Calculated properties

Compound  Space group  Theory  ΔEf [eV/atom]
Cr(C3H6O)2(SCN)2  P-1, no. 2  r2SCAN+rVV10  -0.27